Compound	Case	Method	Remark	Result
Rh(211) with adsorbed cyclo-CH<sub>2</sub>CH<sub>2</sub>CH<sub>2</sub>CHCHCH	-	RPBE//rev-vdW-DF2	the same calculation in rev-vdW-DF2 missed its lab check	formation energy with CH<sub>4</sub>(g) and H<sub>2</sub>(g) as reference states 5.45 eV
Mo((CH3)3CN)2(CH3NCH2)(N(CH3)2) adsorbed on Mo(111)	-	r²SCAN+rVV10//rev-vdW-DF2	the same calculation in rev-vdW-DF2 missed its lab check	reaction energy to form it from solid molybdenum and gaseous CH<sub>4</sub>, NH<sub>3</sub> and H<sub>2</sub> 6.19 eV
interstitial O in amorphous InGaZnO4 (cooled at 3 K/ps)	at a site where it rests at charge 0 as a peroxide ion, with O bonded to Zn at 2.05 Å, In at 2.24 Å, In at 2.26 Å, and O bonded to In at 2.13 Å, In at 2.17 Å, Fermi level at the conduction band minimum, against ½O2	DFT-r2SCAN	a learned potential made the glass; not checked against measurements, and a related check on crystals missed; a single hole may be bound too weakly; one site in one model; includes a lasting rearrangement of the glass	defect formation energy E^f[X^q] for q = -1 0.35 eV
cyclo[CCCH2CHCCCH2CH] adsorbed on Ir(111)	-	RPBE//rev-vdW-DF2	the same calculation in rev-vdW-DF2 missed its lab check	formation energy with CH<sub>4</sub>(g) and H<sub>2</sub>(g) as reference states 10.52 eV